Calculated properties

Formula  Symmetry  Method  Electron band mass [m0]
Br₄NaSb  C2, No. 5  r2SCAN+rVV10  0.83